DFT results

| crystal | system | theory | remark | metastable (+/0) charge transition level above the VBM [eV] |
|---|---|---|---|---|
| rhombohedral lanthanum aluminate | complex formed by a N dopant on an O site and a Sr dopant on a La site | r2SCAN | the host may rearrange around N_O–Sr_La(+1) | 0.46 |